Calculated properties

According to DFT (r2SCAN), the tetragonal As4BeMgSi2(1 1 0) surface (I-4) has a γ_surf of 0.79 J/m².
According to DFT (r2SCAN), the orthorhombic BBeFe(2 1 0) surface (Pnma) has a γ_surf of 2.43 J/m².
At the DFT (r2SCAN) level, the (22-1) surface of MnRh4Sn6 (I-42m) shows a γ_surf of 1.11 J/m².
At the r2SCAN+rVV10 level, the cubic C3Sc4(3 1 0) surface (I-43d) (remark: may be polar) shows a γ_surf of 2.17 J/m².